HSE06@PBE gives the (11-20) surface of B2NP in P3m1 (7.2 Å film) an ionization energy of 5.23 eV.
DFT-PBEsol gives the monoclinic BeCd4Se2Te3 (010) surface in Cm (film thickness 4.3 Å) an ionization energy of 5.60 eV.
revPBE predicts that neutral S_Pt in a sheet of PtS2 (36 atoms per supercell) has an ionization energy of 5.51 eV.
HSE06@PBE predicts that an ultrathin sheet of monoclinic SnSSe in Cm (number of layers: 2) (remark: doubtful) has an ionization energy of 6.61 eV.
DFT-PBEsol predicts that the CaC2-type BaO2 (001) surface (film thickness 10.1 Å) has an ionization energy of 4.40 eV.
DFT-PBE predicts that the tetragonal SnPbSeTe (100) surface in P4/nmm (film thickness 6.6 Å) has an ionization energy of 4.30 eV.
r2SCAN+rVV10 gives an ultrathin sheet of tetragonal VMoO5 in P4/n (1L) an ionization energy of 6.28 eV.
DFT (LDA) predicts that a sheet of Bi2Te2Se in R-3m (1 layer) has an ionization energy of 5.54 eV.
DFT-PBEsol predicts that the rhombohedral ScAlO3 (11-20) surface in R3m (film thickness 11.2 Å) has an ionization energy of 6.36 eV.
DFT-PBEsol gives the tetragonal Ag2InAlSe4 (100) surface in I-4 (film thickness 9.0 Å) an ionization energy of 5.73 eV.
DFT-PBE gives the monoclinic CaPbF4 (010) surface in P2_1/m (film thickness 7.5 Å) an ionization energy of 6.58 eV.
DFT-PBE predicts that the tetragonal InAlN2 (110) surface in I-42d (film thickness 8.4 Å) has an ionization energy of 5.21 eV.